Simulation summary

compound & experiment & functional & zone-center TO phonon frequency [cm^-1] \\
\hline
zinc-blende copper(I) iodide & zone-centre TO phonon 124 cm⁻¹ (zincblende) & B3LYP & 103 \\